AgLiNbO6Ta in #5, neutral Nb self-interstitial, 30-site supercell, all Δμ = 0 relative to the elemental phases by DFT-LDA (remark: doubtful: it includes the strain energy of another functional's geometry) → formation enthalpy 1.2 eV
S2SeTeZr2, neutral S-site vacancy (site 1 of 2) in a sheet, 36-site supercell, all Δμ = 0 relative to the elemental phases by BLYP (remark: doubtful: it includes the strain energy of another functional's geometry) → formation enthalpy 3.3 eV
cadmoselite (CdSe), neutral H at an interstitial site, 36-atom supercell, Se-rich conditions by DFT-LDA (remark: doubtful: it includes the strain energy of another functional's geometry) → formation enthalpy 1.4 eV
Na2S in Pnma, neutral Na vacancy (3-fold site), 24-atom cell, S-rich by MACE-MPA-0 (machine-learned potential) → formation enthalpy 0.4 eV
BaO6SnSrTi in #25, neutral O-site vacancy (next to 1 Ti), 30-site supercell, all Δμ = 0 relative to the elemental phases by DFT-LDA → formation enthalpy 6.5 eV
Zn2STe in R3m, neutral S interstitial, 28-atom cell, from the pure elements by DFT-LDA (remark: doubtful: it includes the strain energy of another functional's geometry) → formation enthalpy 0.3 eV
As3Sn4 in #166, neutral Sn self-interstitial, 28-atom supercell, Sn-rich conditions by r2SCAN+rVV10 (remark: doubtful: it includes the strain energy of another functional's geometry) → formation enthalpy 2.1 eV
Al2AsSb in #115, neutral Sb-site vacancy, 32-site supercell, all Δμ = 0 relative to the elemental phases by DFT (PBEsol) (remark: doubtful: it includes the strain energy of another functional's geometry) → formation enthalpy 3.3 eV
InS2Tl-II in #166, neutral In-site vacancy, 28-site supercell, all Δμ = 0 relative to the elemental phases by revPBE (remark: doubtful: it includes the strain energy of another functional's geometry) → formation enthalpy 3.8 eV
Si3GeSn2 in P3m1, neutral Si vacancy (next to 3 Ge and 1 Si), 24-atom cell, from the pure elements by DFT (PBEsol) → formation enthalpy 1.6 eV
GeN4Si2 in #11, neutral H at an interstitial site, 28-site supercell, all Δμ = 0 relative to the elemental phases by PET-OMat-S (machine-learned potential) → formation enthalpy 1.1 eV
Ge3N8Si3 in #5, neutral N-site vacancy (site 4 of 4), 28-site supercell, all Δμ = 0 relative to the elemental phases by DFT (PBE) → formation enthalpy 3.1 eV
S2Se2TaW in #156, neutral S self-interstitial, 24-site supercell, all Δμ = 0 relative to the elemental phases by rVV10 → formation enthalpy 1.6 eV
CoRu3Y2 in #166, neutral Ru on the Co site, 24-site supercell, all Δμ = 0 relative to the elemental phases by MACE-MPA-0 (machine-learned potential) → formation enthalpy 0.0 eV
C2Co6MgTi in #123, neutral C-site vacancy, 40-site supercell, all Δμ = 0 relative to the elemental phases by DFT (PBEsol) (remark: doubtful) → formation enthalpy 0.3 eV
MgZnAl4O8 in F-43m, neutral O vacancy (next to 3 Al and 1 Mg), 28-atom cell, from the pure elements by PBE+D4 (remark: doubtful: it includes the strain energy of another functional's geometry) → formation enthalpy 6.8 eV
Na2SeO4 in Fddd, neutral O vacancy, 28-atom cell, from the pure elements by DFT (r2SCAN) → formation enthalpy 1.5 eV
Cd2AsBr in P3m1, neutral As-on-Cd antisite (4-fold site), 36-atom cell, from the pure elements by DFT (PBEsol) → formation enthalpy 0.7 eV
GeMg2O6Sn in #146, neutral Sn-site vacancy, 40-site supercell, all Δμ = 0 relative to the elemental phases by DFT (r2SCAN) → formation enthalpy 10.9 eV
β-InSe in P63/mmc, neutral In vacancy, 32-atom cell, Se-rich by DFT (PBE) (remark: doubtful: it includes the strain energy of another functional's geometry) → formation enthalpy 1.2 eV
Mo2SSe2Te in P3m1, neutral S vacancy, 24-atom cell, from the pure elements by r2SCAN+D3(BJ) → formation enthalpy 3.7 eV
Sn2GeSiO8 in C2/m, neutral O vacancy (next to 1 Ge, 1 Si and 1 Sn), 36-atom cell, from the pure elements by PBE+D3 → formation enthalpy 3.4 eV
CHf2N3Zr2 in #164, neutral N on the C site, 32-site supercell, all Δμ = 0 relative to the elemental phases by DFT (PBEsol) → formation enthalpy -2.3 eV
AlCo in #166, neutral Al on the Co site, 32-atom supercell, Co-rich conditions by DFT (PBEsol) → formation enthalpy 0.8 eV